Computed values

DFT (LDA) gives ZrNb$_{5}$C$_{6}$ (space group #12) a theoretical density of 7.84 g/cm³, an energy relative to competing phases of 9 meV per atom and a density of states at the Fermi level of 0.35 per eV per atom.

DFT (r2SCAN) predicts that AuCu3-type PuPb$_{3}$ has a theoretical density of 12.50 g/cm³, an energy relative to competing phases of -73 meV per atom, an energy of cohesion of 3.28 eV per atom and a density of states at the Fermi level of 1.18 per eV per atom. As measured, PuPb3 (Pm-3m) has a density of 12.86 g/cm³ (probably ordered AuCu3 type, X-ray).

r²SCAN+rVV10 gives kesterite Cu2ZnGeS4 (space group I-4) a theoretical density of 4.46 g/cm³, an energy relative to competing phases of -7 meV per atom and an energy of cohesion of 3.86 eV per atom. Measurements on Cu2ZnGeS4 (orthorhombic, Pmn21) find a density of 4.34 g/cm³.

DFT (r2SCAN) gives Ag$_{2}$BeGeS$_{4}$ (space group #82) a theoretical density of 4.47 g/cm³, an energy relative to competing phases of -2 meV per atom and an energy of cohesion of 3.69 eV per atom.

DFT (r2SCAN) gives Mg$_{8}$Ga$_{4}$TiO$_{16}$ (space group #2) a theoretical density of 4.41 g/cm³, an energy relative to competing phases of 100 meV per atom and an energy of cohesion of 5.23 eV per atom.

r²SCAN+rVV10 predicts that KLi3Al4Se6 (space group C2/m) has a theoretical density of 3.35 g/cm³, an energy relative to competing phases of 63 meV per atom and an energy of cohesion of 3.76 eV per atom.

DFT (r2SCAN) gives barium hydride chloride (space group #129) a theoretical density of 4.12 g/cm³, an energy relative to competing phases of -42 meV per atom and an energy of cohesion of 3.74 eV per atom. In the lab, it shows a density of 4.08 g/cm³ (PbClF type, 298 K).

r²SCAN+rVV10 gives ScSnTe$_{3}$ (space group #11) a theoretical density of 5.73 g/cm³, an energy relative to competing phases of 49 meV per atom, an energy of cohesion of 3.83 eV per atom and a density of states at the Fermi level of 0.36 per eV per atom.

DFT (r2SCAN) predicts that Th$_{2}$Ir$_{5}$B$_{4}$ (space group #69) has a theoretical density of 15.46 g/cm³, an energy relative to competing phases of 27 meV per atom, an energy of cohesion of 7.33 eV per atom and a density of states at the Fermi level of 0.26 per eV per atom.

r²SCAN+rVV10 gives ZrTa$_{2}$C$_{2}$ (space group #166) a theoretical density of 11.81 g/cm³, an energy relative to competing phases of -8 meV per atom, an energy of cohesion of 8.47 eV per atom and a density of states at the Fermi level of 0.19 per eV per atom.

DFT (r2SCAN) predicts that Hf5MoSi4 (space group P4/m) has a theoretical density of 10.61 g/cm³, an energy relative to competing phases of 7 meV per atom, an energy of cohesion of 6.47 eV per atom and a density of states at the Fermi level of 0.37 per eV per atom.

DFT (r2SCAN) gives Ac$_{2}$Al$_{3}$Si (space group #25) a theoretical density of 5.87 g/cm³, an energy relative to competing phases of -7 meV per atom, an energy of cohesion of 4.32 eV per atom and a density of states at the Fermi level of 0.38 per eV per atom.

DFT (r2SCAN) gives Ti$_{12}$Ga$_{8}$ON$_{3}$ (space group #155) (NSP calculation) a theoretical density of 6.20 g/cm³, an energy of cohesion of 5.10 eV per atom and a density of states at the Fermi level of 0.449 per eV per atom.

DFT (r2SCAN) predicts that Sr7In3O2 (space group Cmmm) has a theoretical density of 4.80 g/cm³, an energy relative to competing phases of 6 meV per atom, an energy of cohesion of 3.43 eV per atom and a density of states at the Fermi level of 0.32 per eV per atom.

r²SCAN+U+rVV10 gives Cu$_{2}$VO$_{3}$(AsO$_{4}$) (space group #2) a theoretical density of 4.36 g/cm³ and an energy relative to competing phases of 22 meV per atom.

DFT (r2SCAN) gives Sc$_{8}$Ti$_{9}$WB$_{36}$ (space group #166) a theoretical density of 4.60 g/cm³, an energy relative to competing phases of 4 meV per atom, an energy of cohesion of 6.65 eV per atom and a density of states at the Fermi level of 0.21 per eV per atom.

DFT (r2SCAN) predicts that Ta$_{5}$GaSn$_{2}$ (space group #140) has a theoretical density of 13.90 g/cm³, an energy relative to competing phases of 21 meV per atom, an energy of cohesion of 6.28 eV per atom and a density of states at the Fermi level of 0.56 per eV per atom.

r²SCAN+U predicts that Ca$_{3}$AgV$_{4}$(PO$_{4}$)$_{8}$ (space group #12) has a theoretical density of 3.45 g/cm³ and an energy relative to competing phases of 19 meV per atom.

DFT (r2SCAN) gives L12 ScGa3 (space group Pm-3m) a theoretical density of 6.24 g/cm³, an energy of cohesion of 3.65 eV per atom and a density of states at the Fermi level of 0.435 per eV per atom.

DFT (r2SCAN) predicts that ReGe$_{2}$ (space group #12) has a theoretical density of 11.40 g/cm³, an energy relative to competing phases of 34 meV per atom, an energy of cohesion of 5.07 eV per atom and a density of states at the Fermi level of 0.38 per eV per atom.

r²SCAN+U+rVV10 gives GaCrO$_{3}$ (space group #11) a theoretical density of 5.00 g/cm³ and an energy relative to competing phases of 94 meV per atom.

DFT (r2SCAN) gives SrBi$_{2}$O$_{6}$ (space group #162) a theoretical density of 6.91 g/cm³, an energy relative to competing phases of 22 meV per atom and an energy of cohesion of 4.06 eV per atom.

DFT (r2SCAN) predicts that Rb$_{2}$SrBr$_{4}$ (space group #55) has a theoretical density of 3.45 g/cm³, an energy relative to competing phases of -2 meV per atom and an energy of cohesion of 3.42 eV per atom.

DFT (r2SCAN) predicts that Ca$_{3}$MgIn$_{2}$ (space group #65) has a theoretical density of 3.57 g/cm³, an energy relative to competing phases of 14 meV per atom, an energy of cohesion of 2.56 eV per atom and a density of states at the Fermi level of 0.53 per eV per atom.